Within PBEsol, chalcopyrite copper gallium diselenide (at 6 GPa) is found to have a calculated band-gap energy of 0.5 eV. When CuGaSe2 (chalcopyrite, I-42d) at ambient pressure is measured, the band gap is 1.67 eV (direct).